{"compound": "InMoN2", "space_group": "P3m1", "method": "DFT (r2SCAN)", "formation energy per atom [eV atom⁻¹]": -0.27}
{"compound": "ordered PtSe0.25S0.75", "space_group": "I-42m", "method": "Meep, on r2SCAN with the gap of HSE06", "wire grid polarizer contrast ratio at 193 nm [dB]": 36.1, "transmission of the wire grid at 193 nm [%]": 27}
{"compound": "PdAsSe", "space_group": "Pbcn", "system": "temperature: 600, bands: hse06, carriers: electrons, doping: 19", "method": "perturbation theory (r2SCAN)", "ε_inf specified in the AMSET settings": 15.8}
{"compound": "zinc-blende ZnSe", "space_group": "F-43m", "system": "temperature: 300, grain: 20", "experimental value": "thermal conductivity = 0.19 W/(cm K) (300 K, lattice part)", "method": "hybrid DFT (HSE06)", "maximum directional lattice thermal conductivity κ_lat at room temperature (BTE with HSE06 force constants) [W/m-K]": 19.24, "isotopically pure mean κL at room temperature (HSE06, BTE) [W/m-K]": 20.46, "4-phonon scattering normalised by total scattering for heat-transporting modes at room temperature (phonon Boltzmann equation, HSE06 hybrid DFT) [%]": 15.8, "Λ50 at room temperature (phonon BTE, HSE06) [nm]": 102.6, "lattice thermal conductivity along the a axis at room temperature from the Boltzmann transport equation with HSE06 [W/m-K]": 19.24, "κL along b at room temperature (BTE, HSE06) [W/m-K]": 19.24}
{"compound": "K(BF4)Xe2", "space_group": "I-4", "system": "no spin", "method": "r2SCAN+rVV10", "cell volume per atom [Å^3/atom]": 32.8}
{"compound": "Pb2SnAs2", "space_group": "R-3m", "method": "DFT (r2SCAN)", "rms electron velocity at the Fermi level [10⁵ m/s]": 8.28, "plasma energy along the a direction [eV]": 3.48, "Drude plasma frequency for E ∥ b [eV]": 3.48, "plasma frequency for light polarized along c [eV]": 4.52}
{"compound": "CdZr4N6", "space_group": "C2/m", "system": "(131)-oriented surface", "method": "DFT-PBEsol", "surface energy [J m-2]": 1.17}
{"compound": "Ni6ZrO8", "space_group": "Fm-3m", "method": "DFT (r2SCAN)", "crystallographic density Dx [g/cc]": 5.38, "ΔE vs. competing phases [meV/atom]": 121, "cohesive energy (E_coh) [eV atom⁻¹]": 5.32}